Compound  Symmetry  System  Theory  Remark  Result  observed
In2NP  P3m1, trigonal  +0.75% biaxial strain in the (0001) plane  PBEsol  -  min. optical phonon freq. at Γ (imag. as negative) 40.28 cm^-1  -
Cd2MgSeTe2  Cm, monoclinic  -  PET-MAD-S 1.6 (machine-learned potential)  -  min. optical phonon freq. at Γ (imag. as negative) 36.94 cm^-1  -
Be3ZnSeTe3  Pm  -  PBEsol  -  min. optical phonon freq. at Γ (imag. as negative) 53.42 cm^-1  -
beta-BeO  -  +1.5% biaxial strain in the (110) plane  PBEsol  -  min. optical phonon freq. at Γ (imag. as negative) 185.5 cm^-1; ⟨ε∞⟩ 3.058; orientationally averaged refractive index in the long-wavelength limit 1.749  unstrained BeO (P63mc): electronic permittivity 2.9 (square of refractive index); unstrained BeO (hexagonal, P63mc): refractive index 1.719 (293 K)
Cd3Be2STe4  R3m, rhombohedral  -  r2SCAN  -  min. optical phonon freq. at Γ (imag. as negative) -149.9 cm^-1  -
GaBa  R-3m, rhombohedral  +3% uniaxial strain along [11-20]  PBEsol  -  min. optical phonon freq. at Γ (imag. as negative) 37.42 cm^-1  -
Cu5Co  P4/mmm, tetragonal  +2.25% uniaxial strain along [001]  PBEsol  -  min. optical phonon freq. at Γ (imag. as negative) 86.21 cm^-1  -
MgVO3  Cmcm  +1.6% biaxial strain in the (100) plane, other dimensions held  HSE06  -  min. optical phonon freq. at Γ (imag. as negative) 115.3 cm^-1  -
InFeMn2  P4/mmm, tetragonal  -  HISS  doubtful: this method may have relaxed the cell to another structure than the given one  min. optical phonon freq. at Γ (imag. as negative) 137.5 cm^-1  -
HgCd2O3  R-3m, rhombohedral  -  SevenNet-0 (machine-learned potential)  -  min. optical phonon freq. at Γ (imag. as negative) 59.31 cm^-1  -
PtRh2Mo3  P-6m2, hexagonal  on the lattice of Mo3Rh2Ni  MACE-MPA-0 (machine-learned potential)  -  min. optical phonon freq. at Γ (imag. as negative) 71.40 cm^-1  -
AgLiSe  F-43m, cubic  -  MACE-MPA-0 (machine-learned potential)  -  min. optical phonon freq. at Γ (imag. as negative) 103.7 cm^-1  -
Zr3MgP  Pm-3m, cubic  -  PBEsol  -  min. optical phonon freq. at Γ (imag. as negative) 57.60 cm^-1  -
B2 AlNi  Pm-3m, cubic  -2% uniaxial strain along [110]  optB88-vdW  -  min. optical phonon freq. at Γ (imag. as negative) 273.7 cm^-1  -
Al3Co2Mn  P4/mmm, tetragonal  -  PBEsol  -  min. optical phonon freq. at Γ (imag. as negative) 168.8 cm^-1  -
SiF4  I-43m, cubic  at 4 GPa  LDA  -  min. optical phonon freq. at Γ (imag. as negative) 214.4 cm^-1  -
HgW8  I4/mmm, tetragonal  +2.4% uniaxial strain along [001]  PBEsol  -  min. optical phonon freq. at Γ (imag. as negative) 66.87 cm^-1  -
RuV2NbN4  P3m1, trigonal  -  PET-MAD-S 1.6 (machine-learned potential)  -  min. optical phonon freq. at Γ (imag. as negative) 136.6 cm^-1  -
V2MoS6  R-3, rhombohedral  +1.6% uniaxial strain along [11-20]  r2SCAN+rVV10  -  min. optical phonon freq. at Γ (imag. as negative) -65.90 cm^-1  -
wurtzite-kesterite ZnCu2SiS4  -  -  PET-OMat-S (machine-learned potential)  -  min. optical phonon freq. at Γ (imag. as negative) 65.11 cm^-1  -
Hg4BeSTe4  Imm2, orthorhombic  -  PET-OMat-S (machine-learned potential)  -  min. optical phonon freq. at Γ (imag. as negative) -211.1 cm^-1  -
ordered Cd0.25Zn0.75S  P-4m2, tetragonal  on the lattice of CdZn3Se4  PET-MAD-S 1.6 (machine-learned potential)  -  min. optical phonon freq. at Γ (imag. as negative) 57.79 cm^-1  -
MgCaScIn  F-43m  -  HSE06  -  min. optical phonon freq. at Γ (imag. as negative) 125.3 cm^-1  -
Al2NP  P3m1  -1% biaxial strain in the (0001) plane  PBEsol  -  min. optical phonon freq. at Γ (imag. as negative) 72.32 cm^-1  -
ordered Ti2BiSb2.5As0.5  Amm2, orthorhombic  +2.4% biaxial strain in the (010) plane, other dimensions held  PBEsol  -  min. optical phonon freq. at Γ (imag. as negative) 60.29 cm^-1  -
SnCa6O8  Fm-3m, cubic  at 4.5 GPa  PBEsol  -  min. optical phonon freq. at Γ (imag. as negative) 132.0 cm^-1; average lattice thermal conductivity at 300 K 10.81 W/(m K); isotropic average of the lattice thermal conductivity tensor at 300 K in the absence of isotopic disorder 10.99 W/(m K)  -
InFe2Nb  Fm-3m, cubic  -  HSE06  -  min. optical phonon freq. at Γ (imag. as negative) 191.4 cm^-1  -
RhAlH6  R-3m, rhombohedral  -  PET-OMat-S (machine-learned potential)  -  min. optical phonon freq. at Γ (imag. as negative) -1091 cm^-1  -
ZnScZr2  P4mm  -  MACE-MPA-0 (machine-learned potential)  -  min. optical phonon freq. at Γ (imag. as negative) 94.58 cm^-1  -
ordered In0.125Sc0.125Al0.75N  P3m1, trigonal  -  r2SCAN  -  min. optical phonon freq. at Γ (imag. as negative) 57.07 cm^-1; average lattice thermal conductivity at 300 K 69.25 W/(m K); lattice thermal conductivity perpendicular to the c axis at 300 K 96.07 W/(m K); isotropic average of the lattice thermal conductivity tensor at 300 K in the absence of isotopic disorder 69.39 W/(m K)  -
ordered Ba1.5Sr0.5CdS3  Cm, monoclinic  -  r2SCAN  -  min. optical phonon freq. at Γ (imag. as negative) 46.76 cm^-1; ⟨ε∞⟩ 5.119; orientationally averaged refractive index in the long-wavelength limit 2.263  -
RuW3  Immm, orthorhombic  on the lattice of V3Ru  HSE06  -  min. optical phonon freq. at Γ (imag. as negative) 135.7 cm^-1  -